Calculated properties

Q: What does r2SCAN meta-GGA give for orthorhombic Ir3Rh2Cr3 in Immm, orthorhombic?
A: The reflectance (450 nm) is 65 %, the reflectance (550 nm) is 62 %, the reflectance (633 nm) is 64 % and the reflectance (650 nm) is 64 %.

Task: estimate the r²SCAN+rVV10 result for rhombohedral Sn4AgSe8 in R-3m, rhombohedral.
Answer: resistivity times mean free path along worst axis 73.3 ×10⁻¹⁶ Ω m²

Task: estimate the r²SCAN shifted to the HSE06 gap with spin–orbit coupling result for orthorhombic Bi2PtNaCs in Cmcm, orthorhombic.
Answer: refractive index at long wavelengths 3.80, electronic permittivity 14.5, refractive index at 589 nm 3.15, birefringence at long wavelengths 0.431, birefringence at 589 nm 0.484 and onset of direct absorption at 1 per μm 0.98 eV

Task: estimate the r²SCAN+rVV10 result for CsTl4Cl5 in Immm.
Answer: nearest neighbours (Tl–Cl) 3.13 Å and nearest neighbours (Cs–Cl) 3.24 Å

Task: estimate the r2SCAN meta-GGA result for YRhPtAu in Pmmm.
Answer: mean interband ε2 from 800 to 2500 nm 19

Task: estimate the r2SCAN meta-GGA result for trigonal PbIrCsH6 in P3m1, trigonal.
Answer: electron density of states mass 2.7 m_e, effective density of conduction states at 300 K 1.1e+20 per cm³, distance to the next conduction band 1.66 eV, hole mass 4.1 m_e, hole density of states mass 12 m_e and effective density of valence states at 300 K 1.1e+21 per cm³

Task: estimate the r2SCAN meta-GGA result for Ba3MgAu3 in C2/m.
Answer: mean Bader basin volume (Ba) 31.0 Å³, mean Bader basin volume (Mg) 10.4 Å³ and mean Bader basin volume (Au) 40.5 Å³

Q: What does r2SCAN meta-GGA give for Ag2AuIn in I4/mmm?
A: The mean Bader charge (Ag) is -0.01 e, the mean Bader charge (Au) is -0.62 e and the mean Bader charge (In) is 0.65 e.

Task: estimate the r2SCAN meta-GGA result for EuHgSn in P63mc.
Answer: elastic constant (C11) 94.1 GPa, elastic constant (C12) 45.3 GPa, elastic constant (C13) 27.8 GPa, elastic constant (C33) 58.9 GPa and elastic constant (C44) 38.6 GPa

Q: What does r²SCAN+rVV10 give for monoclinic KC6OF5·2H2O in C2/c, monoclinic?
A: The bulk over shear modulus is 3.56, the longitudinal sound speed is 3.91 km/s, the transverse sound speed is 1.77 km/s, the mean sound speed is 1.99 km/s, the Debye temperature is 267 K and the minimum lattice thermal conductivity is 0.84 W/(m K).

Q: What does r2SCAN meta-GGA give for triclinic Y11Gd5O24 in P1, triclinic?
A: The effective density of valence states at 300 K is 2.7e+20 per cm³, the distance to the next valence band of its spin is 0.01 eV and the distance to the valence top of the other spin is 0.08 eV.

Q: What does r2SCAN meta-GGA give for the Mössbauer hyperfine parameters of 119Sn in monoclinic Sn2La4N in P21/m, monoclinic?
A: The mean isomer shift against CaSnO3 or SnO2 is 1.89 mm/s.

Task: estimate the r²SCAN+rVV10 result for orthorhombic SrBaAs3 in Cmmm, orthorhombic.
Answer: states at the Fermi level 0.40 per eV per atom

Task: estimate the r²SCAN+U+rVV10 shifted to the HSE06 gap result for monoclinic FeSn2B2O6 in C2/m, monoclinic.
Answer: refractive index at long wavelengths 2.17, electronic permittivity 4.70, refractive index at 589 nm 2.34, birefringence at long wavelengths 0.232, birefringence at 589 nm 0.460 and onset of direct absorption at 1 per μm 2.34 eV

Q: What does r²SCAN+rVV10 give for tetragonal Au2CuGeTe4 in I-4, tetragonal?
A: The computed band gap is 0.00 eV.

Q: What does r2SCAN meta-GGA give for cubic Ir3Ca3Si8 in F-43m, cubic?
A: The formation energy is -0.61 eV/atom.